Calculations on a (110) slab of full-Heusler Co2MnSi (t_film = 5.8 Å) with DFT (LDA) (remark: doubtful) yield an electronic density of states near the Fermi level (within about 0.2 eV) of 0.860 states/eV per atom and a degree of spin polarisation around E_F of 20.73 %.

With revPBE, we obtain for a (100) slab of monoclinic NiCu (space group C2/m) (t_film = 4.0 Å) an electronic density of states near the Fermi level (within about 0.2 eV) of 1.173 states/eV per atom, a degree of spin polarisation around E_F of -47.87 % and a largest local magnetic moment (spin contribution) of 0.263 μ_B.